DFT results

Compound & Symmetry & Method & Result \\
\hline
Al4NPSb2 & R3m & r2SCAN & density ρ 3.741 g/cc; average nearest-neighbor distance ⟨d$_{NN}$⟩ 2.301 angstrom; lattice constant a 3.936 angstrom; c 39.34 angstrom; mean first-shell distance ⟨R⟩ for the Al site 2.428 angstrom \\
Ca$_{2}$Fe$_{2}$Pb$_{2}$C & C2/m, monoclinic & PBEsol & density ρ 7.419 g/cc; average nearest-neighbor distance ⟨d$_{NN}$⟩ 2.246 angstrom; lattice constant a 11.26 angstrom; lattice parameter b 4.160 angstrom; c 7.396 angstrom; conventional unit cell angle β 127.0 ° \\
Co$_{2}$Ni$_{3}$Al$_{4}$ & Pmmm, orthorhombic & PBEsol & density ρ 5.290 g/cc; average nearest-neighbor distance ⟨d$_{NN}$⟩ 2.375 angstrom; lattice constant a 4.028 angstrom; lattice parameter b 4.029 angstrom; c 7.773 angstrom; mean Ni-site bond distance (CN = 10) 2.435 angstrom \\
ordered Cd$_{0.25}$Zn$_{0.75}$S & I$\bar{4}$2m, tetragonal & HSE06 & density ρ 4.296 g/cc; average nearest-neighbor distance ⟨d$_{NN}$⟩ 2.370 angstrom; lattice constant a 5.533 angstrom; c 11.03 angstrom; mean Zn-site bond distance (CN = 4) 2.353 angstrom \\